Task: estimate the r2SCAN meta-GGA result for an O atom (bonded to 1 In, 1 Ga and 1 Zn; 2.50 Å from the defect) at an O vacancy holding two H (charge 0; as two H on metals; the missing O was bonded to 2 In, 1 Ga and 1 Zn; nearest metals In at 2.1 Å, Zn at 2.2 Å, Ga at 2.3 Å, In at 2.6 Å and Zn at 3.0 Å) in amorphous InGaZnO4 (remark: such values missed their lab check; a learned potential made the glass).
Answer: ¹⁷O NMR quadrupolar coupling parameter C_Q 3.93 MHz and η (EFG) 0.28